r2SCAN+rVV10 predicts that a gain peak (mostly the antisymmetric Si-O stretch of O bonded to two Si) in the infrared difference spectrum (after less before, reacting groups only, field normal to the surface, 20 cm-1 line width) of the step O-H* + SiH3(NiPr2) → O-SiH3* + HNiPr2 on α-cristobalite SiO₂(101) surface with 4.9 single silanol groups per nm² (1.6 nm² cell) (remark: not checked against measurements; the product may have lower forms) has an IR intensity gain per cell, expressed as a single line of equal peak height of 240 km/mol.